Computed values

With HSE06, with r2SCAN's spin-orbit correction, we obtain for tetragonal WAg2Se4 in I-42m a computed photodiode band gap of 1.65 eV.
Calculations on orthorhombic GaGd3S6 in Cmc21 with r2SCAN, with HSE06's ε∞ yield a highest piezoelectric coupling k² for thickness-longitudinal vibration of 0.1 %, a g33,max of 12.1 mV m/N, a highest thin-film figure of merit for energy harvesting (e31,f²/ε) of 0.4 GPa and a highest piezoelectric coupling k² for thickness-shear vibration of 0.3 %.